First-principles data

Formula & Case & Method & Smallest-magnitude principal value of the ¹⁷O hyperfine tensor [MHz] & ¹⁷O HFC principal value A$_{ii}$ (second largest in magnitude) [MHz] & Largest-magnitude principal value of the ¹⁷O hyperfine tensor [MHz] & Core contribution to the ¹⁷O Fermi contact term [MHz] \\
\hline
corundum (aluminum oxide) & $\mathrm{C_{O}}$-$\mathrm{La_{Al}}$ associate, charge -1, spin 1/2, about C1 symmetry, nucleus: O with 4 Al at 1.85 to 1.95 Å, 2.67 Å from the atom with the most spin & HSE06 & -17.0 & -17.1 & -27.9 & 2.40 \\